Computed values

monoclinic gallium oxide, gold dopant on a gallium site, charge +1, spin 1/2, on the Ga site with 6 O at a mean 2.00 Å, about C1 symmetry, nucleus: O with 3 Ga at 1.92 to 2.15 Å and 1 Au at 2.03 Å, 2.03 Å from the atom with the most spin / r²SCAN on HSE06 geometries / quadrupole coupling eQVzz/h of ¹⁷O: -5.70 MHz / net spin on the atom (in its Voronoi cell): 0.028 electrons
Ge-H bond cleavage of cluster GeH(SiH3)2-H (SiGe model) by acid hydrolysis, H3O⁺(aq), 3 extra explicit H2O, [etchant] = 1 M, direct route, no adduct / PBE0-D3(BJ)/SMD//B3LYP-D4 (remark: this method missed its lab check; the change with temperature is unreliable; ωB97M-V's barriers for Ge and SiGe are far above those from measured etch rates) / log10 of the Eyring rate per bond in s⁻¹ (80 °C, 1 mol/L of etchant): -10.1 / log10 of the Eyring rate per bond in s⁻¹ (160 °C, 1 mol/L of etchant): -7.5
bare (010) surface of NiSi (space group Pnma, b < a and b < c), Si atom (bonded to 2 H, and to 2 Ni and Si of the surface) of intact adsorbed SiH2, surface concentration Γ = 0.89 nm⁻² / r²SCAN ΔSCF on r²SCAN+rVV10 geometries (remark: not checked against measurements; the thin slab distorts; the surface is metastable, as it has a lower form; at best metastable, as a reacted form is lower; a bond of the surface opens) / core-level Si 2p3/2 binding-energy shift (relative to Si bonded to 2 H in gaseous SiH2, after adding the adsorbate-free surface's work function): -4.28 eV / initial-state part of the Si 2p3/2 shift (relative to Si bonded to 2 H in gaseous SiH2, after adding the adsorbate-free surface's work function): -0.09 eV / final-state (screening) part of the Si 2p3/2 shift (relative to Si bonded to 2 H in gaseous SiH2, after adding the adsorbate-free surface's work function): -4.19 eV
clean m-ZrO2(-111), F atom (bonded to Zr of the surface) of reacted SF4 (split into F3S (on O and Zr) and F (on Zr)), surface concentration Γ = 0.75 nm⁻² / r²SCAN on r²SCAN+rVV10 geometries (remark: other products may be lower) / Bader charge of F (ground state): -0.72 e / Bader charge of F (with the core hole, counting its charge): 0.02 e / adsorbate's gain of Bader electrons with the core hole (which overstates the charge transfer): 0.24
AlP (F-43m) with Si on 3.12% of the Al sites (7.6×10²⁰ cm⁻³), periodic array of neutral dopants, at the undoped r2SCAN lattice, no spin-orbit coupling / r2SCAN (remark: the same calculation in HSE06 missed its lab check) / optical effective mass (undoped host with as many electrons in rigid bands): 0.422 m_e / unscreened plasma energy (undoped host with as many electrons in rigid bands): 1.58 eV
cubic diamond (carbon), substitutional chlorine, μ_tot(q = +2) = 1 μB, μ_tot(q = +1) = 2 μB / DD-r²SCAN (remark: the spin is unsure) / mass-weighted displacement ΔQ between the charge states (+2/+1): 1.07 amu^½ Å / largest displacement of an atom between the charge states (+2/+1): 0.18 Å
gaseous TiCl3(dmae), name: trichloro(2-dimethylaminoethoxo)titanium / binary-encounter-Bethe (BEB) theory on Hartree-Fock orbitals with an ωB97M-V threshold (remark: not checked against measurements) / total electron-impact ionization cross section at 12 eV: 0.314 Å² / total electron-impact ionization cross section at 15 eV: 2.39 Å² / total electron-impact ionization cross section at 20 eV: 7.73 Å² / total electron-impact ionization cross section at 30 eV: 15.8 Å² / total electron-impact ionization cross section at 50 eV: 23.0 Å² / total electron-impact ionization cross section at 70 eV: 24.8 Å²
substitutionally Ce-doped MgZnO2 (Pmc21, 12.5% of Zn sites, 2.6×10²¹ cm⁻³), ordered alloy, neutral dopants in a periodic supercell, undoped r2SCAN lattice parameters, without SOC / LAK on r²SCAN geometries (remark: not checked against measurements) / mean energy of the second-lowest majority-spin Ce f level in the conduction band (above the valence band edge): 4.49 eV / bottom of the second-lowest majority-spin Ce f level in the conduction band (above the valence band edge): 4.07 eV / top of the second-lowest majority-spin Ce f level in the conduction band (above the valence band edge): 4.67 eV / filling of the second-lowest majority-spin Ce f level in the conduction band: 27 % / share on Ce of the second-lowest majority-spin Ce f level in the conduction band: 65 %
θ-alumina, Ta_i migration, path: the lowest for long-range travel along one line, charge +2 / r2SCAN (remark: a rival form or path lies close; not checked against measurements) / migration volume (positive if pressure raises the barrier): 0.3 Å³
conversion of [B(C2H4NO2)(OH)2] to [B(C2H4NO2)(C2H5NO2)(OH)2] by uptake of one C2H5NO2 molecule in water, ligand, in any protonation state: glycinate / ωB97M-V/SMD//B3LYP-D4 with no outer waters (remark: not checked against measurements, and ωB97M-V/SMD's mean absolute error on binding constants is 9.3 log units) / log10 of the equilibrium constant at 25 °C: -4.8 / standard Gibbs energy of reaction at 25 °C: 27.4 kJ/mol
orthorhombic titanium disilicide (Fddd), randomly distributed W_Ti substitutional defects, Ti-site fraction 9%, overall site fraction 2.9/100, no phonons, direction-averaged / r²SCAN + Kubo-Greenwood on PBEsol geometries (remark: the extrapolation to zero broadening is over 20% unsure) / residual resistivity: 16.5 μΩ cm / residual resistivity per defect concentration: 5.8 μΩ cm per % of sites
adlayer of cod on Al/Cu-terminated θ-CuAl2(101), 1.88 nm² cell, cod: 1,5-cyclooctadiene / rev-vdW-DF2 (remark: a forced packing, past saturation) / work function (4.3 per nm²): 4.36 eV / mean Bader charge per adsorbate (4.3 per nm²): -1.23 e
N2H4* dissociation to 2 NH2* on the Mo(110) surface covered with 2.7 N(CH3)2 per nm², lateral cell area: 1.12 nm² / RPBE//rev-vdW-DF2 / activation barrier from the adsorbed reactant: 0.18 eV / reverse activation barrier from the separately adsorbed products: 3.12 eV / energy of the transition state less that on the clean surface, both relative to the gas: 0.36 eV
amorphous indium hafnium oxide (In:Hf = 5:1 in atomic ratio) with interstitial hydrogen, simulation cell of 155 atoms, sample ID 2 / r2SCAN (remark: a learned potential made the glass; not checked against measurements; the RPA puts such levels lower in energy) / transition level below conduction band (+1/-1, between each charge's most stable site, counting only the hydride at -1): -1.07 eV
monoclinic IGZO (P2/m), vanadium dopant on a gallium site, Ga and Zn ordered in rows, charge 0, spin 1, about Cs symmetry, nucleus: In with 6 O at 2.16 to 2.23 Å, 3.64 Å from the atom with the most spin / DD-PBE0 on HSE06 geometries / quadrupole coupling eQVzz/h of ¹¹⁵In: 190 MHz / net spin on the atom (in its Voronoi cell): 0.002 electrons
clean Ru(0001), band of the skeletal bend at O bonded to C and two Ru (mixed with the Ru-C stretch of CH2 bonded to O and Ru; one mode per cell) at the reacting site after the step OMe* → H2C=O* + H* (earlier: OMe is adsorbed alone), A_cell = 1.0 nm² / r²SCAN+rVV10 (remark: such values missed their lab check in r2SCAN+rVV10; the product may have lower forms) / harmonic wavenumber: 501 cm-1 / harmonic wavenumber with D in place of H: 457 cm-1